We ran hybrid DFT (HSE06) on C on the Si site complexed with C on the Si site in 3C-SiC (lowest formation energy configuration for each q) (remark: not checked against measurements) and found that its change in formation energy at a hydrostatic volume change of -1.5% (charge +2, Fermi level at the valence band top) is -334 meV, its change in formation energy at a hydrostatic volume change of +1.5% (charge +2, Fermi level at the valence band top) is 318 meV, its change in formation energy at -2% biaxial strain in the (001) plane in the most favourable orientation (charge +2, Fermi level at the valence band top) is -639 meV, its change in formation energy at +2% biaxial strain in the (001) plane in the most favourable orientation (charge +2, Fermi level at the valence band top) is 748 meV, its change in formation energy at -1% strain under uniaxial stress along [110] in the most favourable orientation (charge +2, Fermi level at the valence band top) is -81 meV and its change in formation energy at +1% strain under uniaxial stress along [110] in the most favourable orientation (charge +2, Fermi level at the valence band top) is 116 meV.

We ran DFT (r2SCAN) on an O atom (bonded to 3 Ga; 2.86 Å from the defect) at an O vacancy with one H 2.6 Å away (charge -1; as H on metal; the missing O was bonded to 3 Ga; the metals nearest to the vacant site are Ga at 1.4 Å, Ga at 1.6 Å, Ga at 2.2 Å, Ga at 3.4 Å and Zn at 3.4 Å) in amorphous Ga-Zn oxide (Ga:Zn = 2:1) (remark: such values missed their lab check; a learned potential made the glass; metals trap two of the electrons) and found that its quadrupole coupling C_Q of ¹⁷O is 5.47 MHz and its field-gradient asymmetry η is 0.84.

We ran r2SCAN+rVV10 on a vacuum-separated HfO$_2$ (101) slab containing 6 cation planes and constructed from the tetragonal structure (space group P42/nmc) (indexed on a 3.6 × 3.6 × 5.2 Å cell, with 2 H2O taken up on each face, doped with 1 Ti for Hf per 45 Å² cell, dopants in the middle layers) (remark: not checked against measurements; sensitive to the arrangement of H; the k-mesh can miss a band edge) and found that its ionisation energy (face with the higher vacuum level before doping) is 6.66 eV, its ionisation energy (face with the lower vacuum level before doping) is 6.93 eV, its electron affinity (face with the higher vacuum level before doping) is 3.59 eV, its electron affinity (face with the lower vacuum level before doping) is 3.85 eV and its calculated band gap (counting any surface states) is 3.1 eV.

When Nb on the Zr site complexed with a F interstitial in monoclinic ZrO$_2$ (charge -2, spin 1, about C1 symmetry, nucleus: Zr with 7 O at 2.03 to 2.30 Å, 3.39 Å from the atom with the most spin) is calculated with hybrid DFT (HSE06) (remark: hardly checked against measurements for such a metal; the isotropic part is numerically unsure by about 3 MHz; the isotropic part lacks core polarization), the principal ⁹¹Zr hyperfine value (smallest in size) is -3.23 MHz, the principal ⁹¹Zr hyperfine value (middle in size) is -3.80 MHz and the principal ⁹¹Zr hyperfine value (largest in size) is -4.03 MHz.

When a Ge atom (in F2Ge; bonded to 2 F, and to 2 O of the surface) of the adsorbed product of the step O-H* + O-GeF3* → (O)2GeF2* + HF (earlier: GeF4 binds at O-H and loses F as HF) on a-SiO$_2$ functionalized with OH at 4.1 groups/nm² (coverage 0.69 × 10¹⁴ cm⁻²) is calculated with r2SCAN on r2SCAN+rVV10 geometries (remark: one small patch, and a learned potential made the glass; the surface is metastable, as it has a lower form; the product may have lower forms), the Bader charge of Ge (ground state) is 2.63 e, the Bader charge of Ge (with the core hole, counting its charge) is 2.99 e and the adsorbate's gain of Bader electrons with the core hole (which overstates the charge transfer) is 0.40.

We ran DFT (r2SCAN) on N on O's site in hexagonal La2O3 [P-3m1] (net spin 0 μB at charge +5 and 1 μB at charge +4) (remark: an unsure charge correction; such barriers missed their lab check, and real ones can be far lower) and found that its Marcus capture barrier (electron capture at charge +5) is 1.55 eV.

We ran DFT (PBEsol) on polar orthorhombic (Pca21) Hf0.75Zr0.25O2 with Y on 12.5% of the cation sites and compensating vacancies on 3.12% of the O sites (stress-free, one quasi-random Hf21Zr7Y4O62 cell, uniform polarization reversal through the tetragonal structure) (remark: not checked against measurements) and found that its switching barrier is 32.7 meV per formula unit, its energy of the reversed state relative to the start, with the dopants left in place is 30.0 meV per formula unit and its spontaneous polarization (half the charge switched along c) is 37.5 μC/cm².

We ran B2GP-PLYP-D3(BJ)//ωB97X-D3(BJ) on the gas-phase ion-pair formation e⁻ + LaCl2(OtBu) → LaCl(OtBu)⁺ + Cl⁻ + e⁻ (remark: not checked against measurements) and found that its thermochemical threshold energy at 0 K is 6.95 eV.

When Si/Ti-terminated C54-TiSi$_2$(131) with one Si atom 2.8 Å below the surface replaced by S (indexed with a < b < c) is calculated with RPBE on rescaled rev-vdW-DF2 geometries (remark: the same calculation in rev-vdW-DF2 missed its lab check on pure metals), the substitution energy (S taken from gaseous H2S minus H2, Si returned to solid Si) is 0.34 eV and the segregation energy (from the like site 4.6 Å deep, negative if this site is favored) is 0.04 eV.

When the reaction SnI4* → Sn vacancy + SnI4(g) at a top Sn atom (originally bonded to 6 F) on (001) surface of SnF$_4$ (in-plane supercell area: 1.65 nm2) is calculated with ωB97M-V//r2SCAN+rVV10 (remark: not checked against measurements; a state may be metastable), the desorption energy of the etch product is 1.56 eV.

When a C atom (in CH3; bonded to 3 H, and to Ti of the surface) of the adsorbed product of the step AlMe2(OiPr) → AlMe(OiPr)* + Me* on clean (100) surface of TiN (coverage 0.86 × 10¹⁴ cm⁻²) is calculated with r2SCAN ΔSCF on r2SCAN+rVV10 geometries (remark: not checked against measurements; the program warned about the relaxation's electronic state; the product may have lower forms), the initial-state part of the C 1s shift (relative to C bonded to 3 H and Al in gaseous AlMe2(OiPr), after adding the adsorbate-free surface's work function) is -1.12 eV.

When an O atom (bonded to 1 In and 2 Zn; to 1 In and 3 Zn without the defect; 3.26 Å from the defect) at interstitial H (charge -1; as a hydroxyl; nearest metals Zn at 2.3 Å, Zn at 2.4 Å, Zn at 2.5 Å, Zn at 2.5 Å and Zn at 2.5 Å) in a-In-Zn-O (cation ratio In:Zn = 1:3) is calculated with DFT (r2SCAN) (remark: not checked against measurements; a learned potential made the glass; it may ionize in a larger cell; metals trap two of the electrons, and in HSE06 such forms are almost never as stable as charge +1; without the cell's charged background, about 0.2 eV higher per unit of positive charge; with the core hole its sign may differ), the initial-state O 1s binding-energy shift (relative to its element's mean in the defect-free film) is -0.05 eV and the initial-state O 1s binding-energy shift (relative to the same atom without the defect) is 0.02 eV.

When gaseous AsOF (name: fluorooxoarsenic) is calculated with binary-encounter-Bethe (BEB) theory on G0W0 levels//ωB97X-D3(BJ) (remark: not checked against measurements), the electron energy at the peak of the ionization cross section is 92 eV.

We ran optB88-vdW on rev-vdW-DF2 geometries on an ordered monolayer of the carboxylic acid C19H38O2 (R-COOH → RCOO* + ½ H2, R = octadecyl) on adsorbate-free Re(0001) surface (grafting density 4.36 molecules/nm², 2 per simulation cell) (remark: not checked against measurements) and found that its reaction energy per molecule (from the uncoated surface and the gas, negative if favourable) is -3.59 eV.

When aqueous-phase [Ce(SO$_3$)(H$_2$O)$_7$]+ (capped square antiprismatic, doublet, ligand bound by 2 O; ligand, in any protonation state: sulfite) is calculated with B3LYP-D4/C-PCM with no outer waters, the highest harmonic wavenumber is 3840 cm-1.

We ran DFT (r2SCAN) on Al on the Ti site complexed with N on the O site in anatase (TiO$_2$) (charge +4, C1 symmetry, local vibrational mode: the 4th highest of 4, mostly of atoms other than the defect's N and Al) (remark: its lab check passed, but had no case like this; the structure may be metastable in r2SCAN; may lie within the host's longitudinal optical band) and found that its harmonic wavenumber is 897 cm-1.

We ran PW6B95-D3(BJ)//ωB97X-D3(BJ) on the pre-reactive complex of the abstraction Ta(CH$_3$)$_3$Cl$_2$ + CH$_3$ → Ta(CH$_2$)(CH$_3$)$_2$Cl$_2$ + CH$_4$ in the gas phase (S = 1/2) (remark: not checked against measurements) and found that its enthalpy at 298 K relative to the separated reactants is -3.4 kJ/mol.

We ran r2SCAN+rVV10 on NaCl-type GaN with 16.7% Mg and 16.7% Ge substitution on the cation sublattice (no applied stress, one SQS realization with cell contents Ga$_{32}$Mg$_8$Ge$_8$N$_{48}$) and found that its effective coordination number of Ga is 5.9, its mean bond length of Ga is 2.104 Å, its effective coordination number of Ge is 5.9, its mean bond length of Ge is 2.031 Å, its effective coordination number of Mg is 6.0 and its mean bond length of Mg is 2.173 Å.

We ran DFT (r2SCAN) on an O atom (bonded to 1 Ga and 2 Zn; to 1 Ga and 3 Zn without the defect; 2.65 Å from the defect) at an O vacancy (charge 0; the missing O was bonded to 3 Ga; nearest metals Ga at 1.4 Å, Ga at 1.7 Å, Ga at 2.4 Å, Zn at 3.4 Å and Zn at 3.7 Å) in a-Ga-Zn-O (cation ratio Ga:Zn = 1:2) (remark: not checked against measurements; a learned potential made the glass; includes a lasting rearrangement of the glass; with the core hole its sign may differ) and found that its initial-state O 1s binding-energy shift (relative to its element's mean in the defect-free film) is -0.31 eV and its initial-state O 1s binding-energy shift (relative to the same atom without the defect) is -0.32 eV.

We ran harmonic transition-state theory on r2SCAN+rVV10//rev-vdW-DF2 on the reaction SiH3N(CH3)2* → N(CH3)2* + SiH3* on Si-terminated PtSi(011) (axes b < a < c) precovered with 3.8 CH3 per nm² (periodic surface cell of 1.58 square nanometres) (remark: the same calculation in rev-vdW-DF2 missed its lab check on clean surfaces' barriers; any barrier to entering the layer is left out; may be too fast, as any rise to the separated fragments isn't counted) and found that its log10 of the reaction probability per collision from the gas (300 °C, if the layer doesn't block it) is 0.0.

We ran PBEsol on HSE06 geometries on a Pt interstitial in cubic GaAs (charge +1, spin 1/2, about C1 symmetry, nucleus: Pt with 3 As at 2.36 to 2.62 Å and 3 Ga at 2.43 to 2.73 Å, part of the defect, 2.36 Å from the atom with the most spin) and found that its net spin on the atom (in its Voronoi cell) is 0.118 electrons.

When one Mn atom on free-standing pristine monolayer 1H-WSe2, at 6% biaxial tension is calculated with RPBE on r2SCAN+rVV10 geometries (remark: not checked against measurements; a trap on the path costs more to leave; assumes that the spin changes freely), the barrier to pass through the sheet from where it lands is 0.31 eV.

When interstitial O near the interface of amorphous HfO2 on amorphous InGaZnO4 (5.5 Å into the amorphous HfO2 from interface 2, bonded to 2 Hf + 1 O at charge +2, bonded to 3 Hf at charge -2) is calculated with hybrid DFT (HSE06) (remark: one site in one model; a metastable level; the defect moves or rebonds away from this site; its depth differs with its charge; this method missed its lab check), the transition level above valence band of amorphous HfO2 (+1/0) is 0.81 eV, the transition level below conduction band of amorphous HfO2 (+1/0) is 4.75 eV, the transition level above valence band of amorphous InGaZnO4 (0/-1) is 2.35 eV, the transition level below conduction band of amorphous InGaZnO4 (0/-1) is 0.28 eV, the transition level above valence band of amorphous HfO2 (0/-1) is 1.96 eV and the transition level below conduction band of amorphous HfO2 (0/-1) is 3.59 eV.

We ran DFT (r2SCAN) on the F_Rh–O_i pair (with F off-center) in Rh [Fm$\bar{3}$m, #225] (supercell: 108 sites, separation: 2.81 Å, shared host neighbors: none, Rh neighbors: 3 for F, 4 for O) and found that its change in the relaxation volume on pairing is 0.1 Å³, its largest displacement of a host atom is 0.29 Å, its Bader charge of F is -0.69 e, its shortest F-Rh distance is 2.26 Å, its displacement of F off the lattice site is 0.60 Å and its Bader charge of O is -0.86 e.

We ran HSE06 on r2SCAN geometries on a Ga atom (neighbours O at 1.81, 1.88 and 1.94 Å; H at 1.53 Å; nearest metal Ga at 3.04 Å; 1.53 Å from the defect) at an O vacancy holding two H (charge 0; as two H on metals; the missing O was bonded to 2 Ga; nearest metals Ga at 1.7 Å, Ga at 1.9 Å, Ga at 2.6 Å, In at 3.4 Å and In at 3.5 Å) in amorphous In-Ga oxide (In:Ga = 1:2) (remark: such values missed their lab check; a learned potential made the glass; includes a lasting rearrangement of the glass) and found that its quadrupole coupling C_Q of ⁷¹Ga is -33.9 MHz and its field-gradient asymmetry η is 0.74.

We ran DFT (LDA) on a NaCl-type MgO–ZnO superlattice with (001) orientation (3 cation planes alternating with 1, at zero stress, P4/mmm space group, pseudo-cubic axes ordered a ≤ b) (remark: not checked against measurements) and found that its lattice constant a is 4.179 Å, its lattice constant b is 4.179 Å, its lattice constant c is 4.173 Å and its volume per formula unit is 18.22 Å³.

We ran ωB97M-V with measured sublimation enthalpies and rev-vdW-DF2's formation energy of the solid on the reaction Cu(hfac)(cod)(g) + 3 Al(CH3)3(g) → CuAl2(s) + Al(hfac)(CH3)2(g) + cod(g) + 7/3 CH3CCH(g) + 35/6 H2(g) (cod: 1,5-cyclooctadiene, hfac: hexafluoroacetylacetonate) (remark: this method missed its lab check) and found that its reaction enthalpy at 298 K is 3.93 eV.

We ran hybrid DFT (HSE06) on Al on the Si site complexed with F on the O site in zircon (ZrSiO$_4$) (lowest formation energy configuration for each q) (remark: the supercell may bias an open shell's anisotropy; not checked against measurements) and found that its slope of the formation energy with tensile biaxial strain in the (001) plane (charge -1, Fermi level at the valence band top) is -127 meV/%, its slope of the formation energy with tensile strain under uniaxial stress along [100] (charge -1, Fermi level at the valence band top, minimum over orientations) is -79 meV/% and its slope of the formation energy with tensile strain under uniaxial stress along [100] (charge -1, Fermi level at the valence band top, maximum over orientations) is -43 meV/%.

We ran r2SCAN+rVV10 on r2SCAN geometries on one impact of a neutral 50 eV Ar atom on monolayer graphene in vacuum (0° incidence along the surface normal, b = 1.10 Å and b = 1.11 Å for two top-layer C atoms, T$_s$ = 0 K, when the projectile feels the largest force) (remark: not checked against measurements; one trajectory, not a mean) and found that its potential energy (relative to the slab at rest and the projectile far away) is 20.74 eV.

When Al on Hf's site next to C on O's site in HfZrO4 [Pc] (polar orthorhombic phase, Hf and Zr in alternate (001) planes, charge +3, at a 3-fold site of O, C1 symmetry, local vibrational mode: the highest of 3) is calculated with DFT (r2SCAN), the share of the mode's kinetic energy (on the defect's C) is 0.61, the share of the mode's kinetic energy (on an O 1.29 Å from the defect's C) is 0.29 and the share of the mode's kinetic energy (on an O 1.30 Å from the defect's C) is 0.08.

When a surface Pt atom (bonded to 9 Pt, and to N of the adsorbate; 0.1 Å above the adsorbate-free surface's top heavy atom; one of 2 alike) beside reacted SiH(NMe2)3 (split into C6H18N3Si (on Pt) and H (on Pt)) on bare Pt(111) (coverage 0.94 per nm²) is calculated with RPBE ΔSCF on r2SCAN+rVV10 geometries (remark: its lab check passed, but had no case like this; other products may be lower), the core-level Pt 4f7/2 binding energy (from the Fermi level, calibrated to one measured line) is 71.26 eV and the core-level Pt 4f7/2 binding-energy shift (relative to the substrate's own line) is 0.20 eV.

When the reaction GaMe3 → GaMe2* + Me* (dissociative adsorption) on bare HfO$_2$($\bar{1}$11) in the monoclinic phase (computational cell spanning 1.31 nm^2) is calculated with RPBE//r2SCAN+rVV10 (remark: not checked against measurements), the adsorption energy before reaction (negative if bound) is -0.06 eV and the reaction energy (from the separated reactants to the product) is 0.20 eV.